crystal, space group, method, result
Sc₃Pt₄Zn, P4/mmm, DFT (r2SCAN), nearest neighbours (Pt–Pt) 2.74 Å; nearest neighbours (Pt–Zn) 2.75 Å; nearest neighbours (Sc–Pt) 2.78 Å
LaPd₂Al₄, Pnma, DFT (r2SCAN), nearest neighbours (Pd–Al) 2.45 Å; nearest neighbours (La–Al) 3.28 Å